one Cu atom adsorbed on 4% biaxially tensile-strained free-standing pristine graphene by HSE06+rVV10 on r2SCAN+rVV10 geometries (remark: the same calculation in r2SCAN+rVV10 missed its lab check) → E_ads at the most favorable site, referenced to the isolated atom, positive for binding 0.38 eV, penetration transition-state energy vs. free atom 6.84 eV
amorphous SiO2 film surface with an areal OH density of 4.1/nm², reaction O-H* + Ru(EtCp)2 → O-Ru(EtCp)* + EtCpH (Ru(EtCp)2 = bis(ethylcyclopentadienyl)ruthenium) at a full inhibitor layer of (dimethylamino)trimethylsilane (bound by SiMe3(NMe2) + H* → SiC3H9* + C2H7N; 2.8 per nm²), less one molecule per cell,, 1.45 nm² supercell, gas pressure 10 Pa by transition-state theory on rev-vdW-DF2//r2SCAN+rVV10 (remark: not checked against measurements; one patch of a glass that a learned potential made; the slab has a lower form; with estimated vibrations) → Arrhenius activation energy at 250 °C, relative to the adsorbed state 2.53 eV, decadic logarithm of the rate coefficient in s⁻¹ for reaction out of the adsorbed state at 250 °C -13.3, common logarithm of the rate coefficient for the reverse process (per second) at 250 °C 3.1, E_a for desorption of the gaseous product (Arrhenius, 250 °C) 1.15 eV, log10 of the desorption rate constant of the gaseous product in s⁻¹ at 250 °C 6.6, lg of the reactive collision probability at the surface at 250 °C -26.0